Simulation summary

| compound | case | theory | remark | result |
|---|---|---|---|---|
| interstitial H in amorphous In-Ga-Zn oxide (In:Ga:Zn = 2:1:3) | 162-atom sample no. 1, Fermi level at the conduction band minimum, against ½H2 | HISS | a learned potential made the glass; the activation energy is too high, to judge by measurements | E<sub>f</sub> + E<sub>m</sub> (lowest formation energy, long-range migration barrier), q = +1 0.54 eV |
| oxygen vacancy (V_O) in amorphous gallium zinc oxide with Ga:Zn = 1:5 | 150-atom sample no. 6, Fermi level at the conduction band minimum, against ½O2 | HISS | a learned potential made the glass; not checked against measurements; corrected for the glass's own relaxation | E<sub>f</sub> + E<sub>m</sub> (lowest formation energy, long-range migration barrier), q = +2 4.91 eV |